DFT results

Within PET-OMat-S (machine-learned potential), ZrWSe4 in P4/mmm is found to have a formation energy from the elements of -0.39 eV/atom.